Simulation summary

Calculations on CrB-type niobium monoboride (under biaxial strain of +0.8% in the (001) plane) with OFR2 yield a density of states within about 0.2 eV of the Fermi level of 0.239 states/eV per atom, a mean Fermi velocity of 5.916 10⁵ m/s, an energy relative to the unstrained cell of 2.464 meV/atom and a mean in-plane stress, positive in tension of 4.522 GPa.

Calculations on rhodium monophosphide (space group Pnma, #62) with HSE06 hybrid DFT yield a density of states within about 0.2 eV of the Fermi level of 0.305 states/eV per atom.

With GGA-PBEsol, we obtain for PtTa (space group P4/nmm, #129) (under biaxial strain of -3% in the (100) plane) a density of states within about 0.2 eV of the Fermi level of 0.512 states/eV per atom, a mean Fermi velocity of 5.205 10⁵ m/s, an energy relative to the unstrained cell of 22.02 meV/atom and a mean in-plane stress, positive in tension of -7.028 GPa.

With GGA-PBEsol, we obtain for Al₂In₃N₂As₃ (space group R3m, #160) (at the lattice parameters of In₃Al₂N₂P₃) a density of states within about 0.2 eV of the Fermi level of 0.070 states/eV per atom.

With TPSS, we obtain for Hf₃SnCGe₃ (space group P3m1, #156) (at the lattice parameters of SnPb₃CGe₃) a density of states within about 0.2 eV of the Fermi level of 0.269 states/eV per atom.

With PBEsol+SOC, we obtain for famatinite-type Cu₃AsSe₄ (under uniaxial strain of +1.6% in the [001] direction, other dimensions fixed) a density of states within about 0.2 eV of the Fermi level of 0.329 states/eV per atom.

Calculations on ZnPdPtSr (space group R3m, #160) with HISS+SOC yield a density of states within about 0.2 eV of the Fermi level of 0.245 states/eV per atom and a mean Fermi velocity of 8.747 10⁵ m/s.

With r2SCAN+rVV10, we obtain for Zr2Pd4ZnAl (space group P-3m1) a density of states within about 0.2 eV of the Fermi level of 0.613 states/eV per atom.

Calculations on delta-tungsten mononitride (under biaxial strain of +2% in the (101̄0) plane) with r2SCAN meta-GGA yield a density of states within about 0.2 eV of the Fermi level of 0.524 states/eV per atom, a mean Fermi velocity of 7.038 10⁵ m/s, an energy relative to the unstrained cell of 20.10 meV/atom and a mean in-plane stress, positive in tension of 15.25 GPa.

Calculations on SnCuPdPt (space group I4̄m2, #119) with LDA (VWN) yield a density of states within about 0.2 eV of the Fermi level of 0.356 states/eV per atom and a mean Fermi velocity of 7.536 10⁵ m/s.

With rVV10, we obtain for 2Ha-tantalum(IV) selenide (uniaxial strain ε = -1.6% along [11̄00]) a density of states within about 0.2 eV of the Fermi level of 0.856 states/eV per atom, an energy relative to the unstrained cell of 2.284 meV/atom and a uniaxial stress, positive in tension of -2.020 GPa.

With HSE12s, we obtain for Mo₃Nb₃Ge₂Si (space group P6̄2m, #189) a density of states within about 0.2 eV of the Fermi level of 0.266 states/eV per atom.

Calculations on AgSb₂ (space group P3̄m1, #164) with PBEsol+D3 yield a density of states within about 0.2 eV of the Fermi level of 0.457 states/eV per atom.

Calculations on Mn₂Ca₃O₅ (space group Immm, #71) with WC yield a density of states within about 0.2 eV of the Fermi level of 0.183 states/eV per atom, a spin polarisation near the Fermi level of -30.96 % and a largest spin moment on one atom of 3.043 μB.

Calculations on Mo₃VN₄ (space group P6̄m2, #187) ([0001]–[11̄00] shear strain: +3.6%) with HISS yield a density of states within about 0.2 eV of the Fermi level of 0.267 states/eV per atom.

With r2SCAN meta-GGA, we obtain for VFeSb (space group P63/mmc) a density of states within about 0.2 eV of the Fermi level of 1.210 states/eV per atom.